formula  symmetry  theory  result
K2CdPb  Cmcm, No. 63  r2SCAN  root-mean-square displacement of K along one axis at 298 K 0.199 Å; root-mean-square displacement of Cd along one axis at 298 K 0.177 Å; root-mean-square displacement of Pb along one axis at 298 K 0.163 Å
CaVF4  I4_1md, No. 109  r2SCAN+U  root-mean-square displacement of Ca along one axis at 298 K 0.100 Å; root-mean-square displacement of V along one axis at 298 K 0.085 Å; root-mean-square displacement of F along one axis at 298 K 0.123 Å
Ag2NiO2  R-3m, No. 166  r2SCAN+U  root-mean-square displacement of Ag along one axis at 298 K 0.095 Å; root-mean-square displacement of Ni along one axis at 298 K 0.072 Å; root-mean-square displacement of O along one axis at 298 K 0.107 Å
aluminum orthophosphate (AlPO4)  I-4, No. 82  r2SCAN  root-mean-square displacement of Al along one axis at 298 K 0.095 Å; root-mean-square displacement of P along one axis at 298 K 0.092 Å; root-mean-square displacement of O along one axis at 298 K 0.127 Å
Ca2(O2)Br3  C2/m, No. 12  r2SCAN+rVV10  root-mean-square displacement of Ca along one axis at 298 K 0.137 Å; root-mean-square displacement of O along one axis at 298 K 0.151 Å; root-mean-square displacement of Br along one axis at 298 K 0.134 Å
lautite (CuAsS)  Pnma, No. 62  r2SCAN  root-mean-square displacement of Cu along one axis at 298 K 0.114 Å; root-mean-square displacement of As along one axis at 298 K 0.091 Å; root-mean-square displacement of S along one axis at 298 K 0.094 Å
C10H6CoN6NaO8  P-1, No. 2  r2SCAN+rVV10  root-mean-square displacement of Na along one axis at 298 K 0.137 Å; root-mean-square displacement of Co along one axis at 298 K 0.113 Å; root-mean-square displacement of C along one axis at 298 K 0.133 Å; root-mean-square displacement of O along one axis at 298 K 0.155 Å; root-mean-square displacement of N along one axis at 298 K 0.131 Å; root-mean-square displacement of H along one axis at 298 K 0.200 Å
Bi2MgHfO6  P2_1/c, No. 14  r2SCAN  root-mean-square displacement of Bi along one axis at 298 K 0.087 Å; root-mean-square displacement of Mg along one axis at 298 K 0.077 Å; root-mean-square displacement of Hf along one axis at 298 K 0.068 Å; root-mean-square displacement of O along one axis at 298 K 0.092 Å
Th2B2C3  Pnnm, No. 58  r2SCAN  root-mean-square displacement of Th along one axis at 298 K 0.059 Å; root-mean-square displacement of B along one axis at 298 K 0.073 Å; root-mean-square displacement of C along one axis at 298 K 0.074 Å
PdCrO2  R-3m, No. 166  r2SCAN+U  root-mean-square displacement of Pd along one axis at 298 K 0.070 Å; root-mean-square displacement of Cr along one axis at 298 K 0.057 Å; root-mean-square displacement of O along one axis at 298 K 0.066 Å
Sr3Y2UP6  C2/m  r2SCAN+rVV10  root-mean-square displacement of Sr along one axis at 298 K 0.086 Å; root-mean-square displacement of Y along one axis at 298 K 0.078 Å; root-mean-square displacement of U along one axis at 298 K 0.066 Å; root-mean-square displacement of P along one axis at 298 K 0.083 Å
BaAg2Se2  Pnma, No. 62  r2SCAN+rVV10  root-mean-square displacement of Ag along one axis at 298 K 0.153 Å; root-mean-square displacement of Ba along one axis at 298 K 0.121 Å; root-mean-square displacement of Se along one axis at 298 K 0.122 Å
Sc6NiTe2  P-62m, No. 189  r2SCAN  root-mean-square displacement of Sc along one axis at 298 K 0.097 Å; root-mean-square displacement of Ni along one axis at 298 K 0.148 Å; root-mean-square displacement of Te along one axis at 298 K 0.082 Å
CaSb2Te4  R-3m  r2SCAN+rVV10  root-mean-square displacement of Ca along one axis at 298 K 0.108 Å; root-mean-square displacement of Sb along one axis at 298 K 0.121 Å; root-mean-square displacement of Te along one axis at 298 K 0.107 Å
defect stannite zinc selenogallate  -  r2SCAN  root-mean-square displacement of Zn along one axis at 298 K 0.112 Å; root-mean-square displacement of Ga along one axis at 298 K 0.099 Å; root-mean-square displacement of Se along one axis at 298 K 0.097 Å
Ba2Ge2Se5  Pnma  r2SCAN+rVV10  root-mean-square displacement of Ba along one axis at 298 K 0.117 Å; root-mean-square displacement of Ge along one axis at 298 K 0.121 Å; root-mean-square displacement of Se along one axis at 298 K 0.120 Å